Calculated properties

At the MACE-MPA-0 (machine-learned potential) level, AsGa5Sb4 (space group Imm2, #44) shows a bulk modulus of 49 GPa. According to DFT-r2SCAN, AlB3N4 (space group P63mc, #186) has an energy of formation of -1.2 eV per atom.